r2SCAN predicts that Ba$_{2}$ZnF$_{6}$ (space group Cmce) has a volume of 15.1 Å³/atom. r2SCAN gives Li$_{8}$Au (space group I4/mmm) a volume of 18.0 Å³/atom. r2SCAN gives Mg$_{5}$Cd$_{6}$ (space group Cmmm) a volume of 21.6 Å³/atom. r2SCAN predicts that Hf8Ni4N (space group Imma) has a volume of 16.8 Å³/atom.